First-principles data

glassy InGaZnO4, O atom (bonded to 2 In and 2 Zn; 3.12 Å from the defect) at an O vacancy (charge 0; the missing O was bonded to 1 In and 2 Ga; nearest metals Ga at 1.6 Å, Ga at 1.8 Å, In at 2.3 Å, Zn at 2.9 Å and Zn at 3.0 Å) by LAK on r2SCAN geometries (remark: such values missed their lab check; a learned potential made the glass) => ¹⁷O NMR quadrupolar coupling parameter C_Q 1.85 MHz